Calculations on the recoil ejection of HfCl4 from the surface of amorphous HfO2 slab, bare before O was replaced by 2 Cl at 5.0 per nm² (kick along the outward normal to the group HfCl4 as a whole with ligands that it shared with its neighbours, which has 1 Hf-O, 1 Hf-Cl and 1 Cl-Hf bonds to the surface and whose Hf lies 1.94 Å below the highest atom, 1.19 nm² cell at 0 K) with r²SCAN+rVV10 on r²SCAN geometries (remark: not checked against measurements; a learned potential made the glass) yield a single-point removal energy of neutral HfCl4 with no geometry optimization of 4.47 eV.

With rev-vdW-DF2, we obtain for an ordered monolayer of the carboxylic acid C13H10O2 (R-COOH → RCOO* + H*, R = biphenyl-4-yl, H* on a surface anion) on bare monoclinic ZrO2(-111) (remark: not checked against measurements; a small difference, which magnifies errors) a differential reaction energy per molecule from 2.25 to 4.51 molecules/nm² (negative = favorable) of -2.3 eV.

With r²SCAN+rVV10, we obtain for the reaction SbH3(g) → SbH2* + H* (dissociative adsorption; SbH2 goes to the Ge atom and H to the Sn atom) at neighbouring atoms of two dimers in one row (bare Ge and bare Sn) on clean Ge(001)-2×1 (2.56 nm² cell) a ΔZPE‡ (transition state minus adsorbed state) of -0.08 eV, a zero-point energy correction to the transition-state energy relative to the separated reactants of -0.04 eV, a ZPE correction to the adsorption energy of the unreacted adsorbed state of 0.04 eV and a zero-point correction to ΔE_rxn, from the separated reactants to the product of 0.03 eV.

Calculations on boron at the beryllium position in bromellite (BeO) (net spin 0 μB at charge -1 and 1 μB at charge -2) with HISS (remark: it has rearranged away from the named sites; one charge is never the lowest (negative U)) yield an offset ΔQ of the potential energy curve minima for charge states -1 and -2 of 3.96 amu^½ Å and a maximum atomic displacement between charge states -1 and -2 of 0.60 Å.

With ωB97M-V//r²SCAN+rVV10, we obtain for the reaction O-H* + SiCl4 → O-SiCl3* + HCl (first ligand exchange) on Ge(100)-(2×1) with each dimer carrying OH on one atom and H on the other, OH always on the same side of the row (1.28 nm² cell) (remark: not checked against measurements) a binding energy before reaction (negative if bound) of -0.59 eV, a reaction energy after desorption of the gaseous product, relative to the separated reactants of -0.71 eV, an energy change from separated reactants to products still adsorbed on the surface of -1.08 eV and an E_des (product) of 0.37 eV.

With DFT-r2SCAN, we obtain for ruthenium at the zirconium position in Pb2ZrTiO6 (R3m) (remark: the spin is unsure) a number of unpaired electrons (q = +4) of 0.0, a number of unpaired electrons (q = +3) of 1, a number of unpaired electrons (q = +2) of 2, a number of unpaired electrons (q = +1) of 3, a number of unpaired electrons (q = 0) of 2 and a number of unpaired electrons (q = -1) of 1.

Calculations on RhF6* → RhF5* + F* on the Si-terminated MnP-type RhSi(011) surface (b < a < c setting) with 12.6 Si nm⁻² preadsorbed (1.58 nm² cell) with harmonic transition-state theory on r²SCAN+rVV10//rev-vdW-DF2 (remark: the same calculation in rev-vdW-DF2 missed its lab check on clean surfaces' barriers; the surface itself rearranges; the layer rearranges into a higher form than its reference, and a lower one may exist; the search may have missed a lower arrangement of the layer; no saddle was found on the path; may be too fast, as any rise to the separated fragments isn't counted; further bonds break past the saddle) yield a base-10 logarithm of the reactive sticking coefficient at 300 °C of 0.0.

With DFT-r2SCAN, we obtain for an In atom (with a share of the trapped electrons; neighbours O at 2.17, 2.18, 2.28, 2.31 and 2.44 Å; nearest metal In at 2.78 Å; 4.45 Å from the defect) at interstitial H (charge -1; as a hydroxyl; nearest metals In at 2.5 Å, In at 2.5 Å, In at 2.7 Å, Zn at 2.8 Å and In at 2.9 Å) in amorphous In-Zn oxide (In:Zn = 1:1) (remark: a learned potential made the glass; it may ionize in a larger cell; metals trap two of the electrons, and in HSE06 such forms are almost never as stable as charge +1) a s-electron gain inside the atomic sphere vs. the same atom with no defect of 0.12.

Calculations on Al on Si's site next to Al on Si's site in HfSiO4 (I41/amd) (charge -1, spin 1/2, about Cs symmetry, nucleus: O with 1 Al at 1.81 Å and 2 Hf at 2.19 to 2.33 Å, with the most spin) with r²SCAN on HSE06 geometries (remark: this charge is never the stable one; in a test radical the isotropic part was over 25% off the all-electron value) yield an isotropic ¹⁷O HFCC of -73.6 MHz and an anisotropic ¹⁷O hyperfine coupling constant b (A∥ = a + 2b) of -94.3 MHz.

Calculations on the reaction SiN(CH3)2* + H* → HN(CH3)2* + Si* on Si-terminated ZrSi2(021) (axes c < a < b) with rev-vdW-DF2 (remark: not checked against measurements) yield an energy change of the surface reaction, each species adsorbed on its own of 0.54 eV.

With LAK on r²SCAN geometries, we obtain for an O atom (bonded to 2 In and 1 Ga; 2.53 Å from the defect) at interstitial H (charge -1; as H on metal; nearest metals In at 1.7 Å, Ga at 2.7 Å, In at 2.8 Å, Ga at 2.8 Å and Ga at 3.4 Å) in amorphous In-Ga oxide (In:Ga = 1:1) (remark: such values missed their lab check; a learned potential made the glass; usually not the lowest form at this charge) a ¹⁷O quadrupole coupling C_Q (eQV_zz/h) of 4.93 MHz.

Calculations on gaseous Cu(acac)(NMe3) (name: (acetylacetonato)(trimethylamine)copper) with binary-encounter-Bethe (BEB) theory on Hartree-Fock orbitals with an ωB97M-V threshold (remark: not checked against measurements; its ionization threshold is unsure) yield a maximum total electron-impact ionization cross section of 27.2 Å² and an electron impact energy at maximum σ_ion of 88 eV.

Calculations on the N-terminated rock-salt TaN(111) / Si-terminated fluorite CoSi2(111) junction (listed from the bottom up, matched at 13:9 surface cells, strained by up to 0.3%, each crystal's close-packed rows turned from the last one's by 14°) with DFT-r2SCAN (remark: an idealized interface; a layer is distorted or partly rebuilt) yield an areal net Bader charge density of the lower TaN slab of 1.7 e/nm² and a net charge per unit area of the upper CoSi2 from Bader analysis of -1.7 e/nm².

With ωB97M-V/C-PCM//B3LYP-D4, we obtain for Sc–N bond breaking in Sc(OH)F(H2O)-NHSc(OH)2(H2O) (ScN model cluster) by H2O2(aq) with its O–O bond retained (3 further explicit waters, etchant at 1 mol/L, a path on which the metal first binds the new group) (remark: this method missed its lab check; the change with temperature is unreliable; the metal has fewer neighbors than in many solids, so may react far more easily than its film; the metal may hold too few waters; ωB97M-V's barriers on metals are below measured ones; forms with a further bridge, which can be much lower, were left out) a log10 k (Eyring, per bond, k in s⁻¹, 80 °C, 1 M etchant) of 5.1.

With DFT-PBEsol, we obtain for the band of the Si-O stretch of OH bonded to Si (mixed with the motion of the slab's own bonds; the higher in wavenumber of 2 such; 3 modes per cell) at the reacting site before the step O-Hf(C5H5)2Cl* + H2O → O-Hf(C5H5)2(OH)* + HCl (earlier: HfCp2Cl2 binds at O-H and loses Cl as HCl) on Q³ α-cristobalite SiO2(101) surface (4.9 SiOH nm⁻²) (1.6 nm² cell) an average bond length for the stretching mode of 1.631 Å.

Calculations on an O atom (bonded to 2 In and 1 Ga; to 3 In and 1 Ga without the defect; 2.85 Å from the defect) at an O vacancy holding one H (charge +1; as H on metal; the missing O was bonded to 3 In and 1 Ga; nearest metals Ga at 1.8 Å, In at 2.2 Å, In at 2.3 Å, In at 2.8 Å and Ga at 3.4 Å) in amorphous oxide of In and Ga in the atomic ratio 3:1 with HSE06 on r²SCAN geometries (remark: such values missed their lab check; a learned potential made the glass) yield a ¹⁷O quadrupole coupling C_Q (eQV_zz/h) of 4.09 MHz.

With optB86b-vdW, we obtain for untwisted (0°) bilayer GaS under in-plane interlayer translation from AbbA BccB to AbbA CaaC (at -4% biaxial strain, sites lettered from the bottom, anions in capitals) (remark: not checked against measurements) a lattice const. (fixed to the 1L value at this strain) of 3.448 Å, a change in the vacuum-to-vacuum electric potential difference, top minus bottom of 33.7 mV, a switchable 2D polarisation (half the magnitude of the change in vertical dipole per unit area) of 0.149 pC/m, a τ_max for interlayer sliding of 266 MPa, a 2D stiffness coefficient C11 of a single layer of 112.5 N/m and a 2D stiffness coefficient C12 of a single layer of 33.0 N/m.

Calculations on Zn on Si's site next to interstitial Co in diamond cubic Si (Fd-3m) (in its lowest form at each charge) with DD-r²SCAN (remark: the spin is unsure) yield a lowest eigenvalue of the elastic dipole tensor in charge state 0 (positive for lattice expansion) of -2.8 eV, a second-largest principal component of the elastic dipole tensor for charge state 0 (positive if the defect expands the lattice) of 3.4 eV and a P1 in the 0 charge state (elastic dipole principal values ordered P1 ≥ P2 ≥ P3, positive for dilatation of the crystal) of 6.6 eV.

With r²SCAN + harmonic transition-state theory, we obtain for oxygen vacancy near the a-La2O3/a-HfO2 interface (1.3 Å into the amorphous HfO2 from interface 1, total charge +1, reaction: H in the O vacancy → the vacancy + H on a nearby anion) (remark: one path at one site in one model; only H's modes are counted; no tunnelling; not checked against measurements) a ratio of forward rate constants for H and D, kf(H)/kf(D), at 125 °C of 1.4 and a ratio of forward rate constants for H and D, kf(H)/kf(D), at 400 °C of 1.4.

Calculations on the reaction Si-O + H2S → Si-SH + H-O of one molecule with one Si-O bond in Si30C10O55H30 supercell representing OSG (SiCOH) with 1 terminal methyl per 3 Si (at one 1.62 Å bond picked as typical, with the attacked Si bonded to 4 O, and the leaving O to 2 Si at an angle of 136° to the bond) with rev-vdW-DF2 on r²SCAN+rVV10 geometries (remark: not checked against measurements; the glass is a bond-switching model) yield an energy of the pre-reaction complex relative to the gas-phase molecule and the bare glass of -0.40 eV.

With BEEF-vdW + harmonic transition-state theory on rescaled rev-vdW-DF2 geometries and vibrations, we obtain for inward oxygen diffusion at NbSi2(10-12) (Si-terminated) (the most weakly bound atom of an adsorbed layer of 9.8 O atoms/nm² (10 per cell), with the others left on the surface, from its most stable site on the surface to that up to 2.15 Å deep) (remark: not checked against measurements; the layer reconstructs the surface, and other reconstructions may be lower; metastable, as a structure with one of the layer's atoms under the surface lies lower; the saddle leads to a state with another adatom moved) a decadic logarithm of the 200 °C rate coefficient in s⁻¹ of -9.7, a decadic logarithm of the 300 °C rate coefficient in s⁻¹ of -5.7 and a decadic logarithm of the 400 °C rate coefficient in s⁻¹ of -2.9.

Calculations on a pair made of oxygen at the nitrogen position and a vacant nitrogen site in β-Si3N4 (P6_3/m) (on the N site with 3 Si neighbours at a mean 1.73 Å and the N site with 3 Si neighbours at a mean 1.74 Å, net spin 0 μB at charge -2 and 1 μB at charge -3) with HISS yield an offset ΔQ of the potential energy curve minima for charge states -2 and -3 of 1.95 amu^½ Å and a maximum atomic displacement between charge states -2 and -3 of 0.19 Å.

Calculations on the reaction Li* + F* + CH3COOH(g) → Li(CH3COO)* + HF(g) at a top Li atom (originally bonded to 5 F) on (100) surface of LiF (1.18 nm² cell) with RPBE//r²SCAN+rVV10 (remark: not checked against measurements) yield a ΔE_rxn for the ligand-uptake step of 0.95 eV.

Calculations on layered hexagonal AlN co-doped with 16.7 cat% Ca and 16.7 cat% Hf, held flat (clamped to the wurtzite phase's (0001) plane at 0% biaxial strain, one quasi-random Al32Ca8Hf8N48 cell) with r²SCAN+rVV10 (remark: not checked against measurements) yield a ΔE relative to the wurtzite film of 312.6 meV per formula unit.